Calculated properties

## Hf4Ag3AuCu16 (P-43m), at 1.5 GPa
TM results
N(E) within ~0.4 eV of EF: 0.440 states/eV per atom

## tetragonal ordered ScRh2Sn0.5Ge0.5 (P4/nmm, #129)
LDA (VWN) results
remark: doubtful
N(E) within ~0.4 eV of EF: 0.346 states/eV per atom